Calculations on Sc4Al3 (space group P6/mmm) with r2SCAN yield an electric field gradient Vzz at Al of 1.37 ×10²¹ V/m², an electric field gradient asymmetry η at the aluminum nucleus of 0.03, an absolute value of the nuclear quadrupole coupling constant of aluminum of 4.85 MHz and a highest-frequency Al NQR line of 1.46 MHz.